Calculated properties

tetragonal strontium hafnium oxide (I4/mcm) (+1% biaxial strain parallel to (001)) was studied in PBEsol (remark: without LO-TO splitting), where its highest zone-center phonon frequency equals 812 cm-1.

WOCl4 (tungsten(VI) oxytetrachloride) (I4) (+1% (001) biaxial strain, out-of-plane dimension fixed) was studied in rVV10, where its energy relative to the unstrained cell equals 0.453 meV/atom and its mean in-plane stress, positive in tension equals 0.295 GPa.